DFT results

Within LDA, BaAuSeF (P4/nmm) is found to have a lowest ω_opt(Γ) (< 0 if imaginary) of 19.71 cm-1.

FeCo2Rh (I-4m2, no. 119) was studied in r²SCAN, where its net spin moment equals 1.91 μB/atom.

Within LDA, Mo3Pt2NiSi3 (P3m1) is found to have a density of electronic states g(E) within roughly 0.2 eV on either side of the Fermi level of 0.607 states/eV per atom.

PbHgSe2 (P4/mmm) was studied in WC, where its density of electronic states g(E) within roughly 0.2 eV on either side of the Fermi level equals 0.342 states/eV per atom.